DFT results

the reaction Mo(N(CH3)2)2* → Mo(CH3NCH2)(N(CH3)2)* + H* on Si-terminated tetragonal MoSi2(112) was studied in r²SCAN+rVV10//rev-vdW-DF2 (remark: this method puts whole depositions too far uphill), where its reaction energy (each species adsorbed separately) equals 0.10 eV. Within rev-vdW-DF2, the reaction Pt(acac)2* → Pt(CH3C(O)CHC(CH2)O)(acac)* + H* on Si-terminated PtSi(011) (axes b < a < c) (acac: acetylacetonate) (remark: this method puts whole depositions too far uphill) is found to have a reaction energy (each species adsorbed separately) of -2.68 eV. Within optB88-vdW//r²SCAN+rVV10, the reaction O-[C4H12NSi]* + HfCp2Me2 → O-Hf(C5H5)2Me* + [C4H12NSi]Me (HfCp2Me2 = bis(cyclopentadienyl)dimethylhafnium) at a full inhibitor layer of bis(dimethylamino)dimethylsilane (bound by SiMe2(NMe2)2 + H* → SiC4H12N* + C2H7N; 2.1 per nm²), less one molecule per cell, on a-SiO2 with an OH site density of 4.1 sites/nm² (surface cell area 1.45 nm²) (remark: not checked against measurements; one patch of a glass that a learned potential made; the reference layer relaxed to a lower form; the slab has a lower form) is found to have a reaction energy (from the separated reactants to the adsorbed products) of -0.65 eV and a reaction energy (from the separated reactants to the separated products) of -0.36 eV. the reaction Co(CH2CHCH2)(CO)2* → Co(CH2CHCH2)(CO)* + CO* on Si-terminated CoSi2(111) was studied in optB88-vdW//rev-vdW-DF2 (remark: this method puts whole depositions too far uphill), where its reaction energy (each species adsorbed separately) equals -1.01 eV. Within ωB97M-V//r²SCAN+rVV10, the etch step (*Si)SiCl3 + Cl2(g) → *SiCl + SiCl4(g) (Cl2 breaking the last Si-Si back bond; once the site has reacted with 2 Cl2) on Si0.5Ge0.5(100)-(2×1), with one Cl on each dimer atom (1.22 nm² supercell) (remark: not checked against measurements; includes the strain of a crowded layer; one random arrangement of the alloy) is found to have a reaction energy (from the separated reactants to the separated products) of -4.35 eV. cyclo[C(CH3)CH2CH2CH2CH2]* → cyclo[C(CH3)CH2CH2CH2CH]* + H* on Ru(0001) was studied in RPBE//rev-vdW-DF2 (remark: not checked against measurements), where its reaction energy (each species adsorbed separately) equals -0.63 eV. the reaction Ir(CH2CHCHCH2)(Cp)* + O* → Ir(Cp)* + CH2CHCHCH2O* on Ir(211) was studied in rev-vdW-DF2 (remark: this method puts whole depositions too far uphill), where its reaction energy (each species adsorbed separately) equals -1.05 eV. Within optB88-vdW//rev-vdW-DF2, the reaction Mo(C2H5)Cl3* → Mo(C2H4)Cl3* + H* on Mo(110) (remark: this method puts whole depositions too far uphill; a bond is so stretched that an adsorbate may be little more than its pieces) is found to have a reaction energy (each species adsorbed separately) of -0.73 eV. The reaction iPrOH → OiPr* + H* (by O-H scission; iPrOH = isopropanol) on bare Cu(111) (0.88 nm² cell) was studied in r²SCAN+rVV10 (remark: not checked against measurements), where its reaction energy (from the separated reactants to the adsorbed products) equals -0.94 eV. Within r²SCAN+rVV10//rev-vdW-DF2, CNH(ads) → NH(ads) + C(ads) on mixed-terminated (Co/Si) CoSi(100) (remark: not checked against measurements; the surface itself rearranges; the slab's lower magnetic state isn't used) is found to have a reaction energy (each species adsorbed separately) of 0.79 eV. the reaction CO* → C* + O* on Ni-terminated δ-Ni2Si(100) (axes b < a < c) was studied in r²SCAN+rVV10//rev-vdW-DF2 (remark: not checked against measurements), where its reaction energy (each species adsorbed separately) equals 1.13 eV. The reaction MoOCl4 → MoOCl3* + Cl* on a-TiO2 with an OH site density of 4.1 sites/nm² (surface cell area 1.46 nm²) was studied in r²SCAN+rVV10 (remark: not checked against measurements; one patch of a glass that a learned potential made), where its reaction energy (from the separated reactants to the adsorbed products) equals -1.61 eV.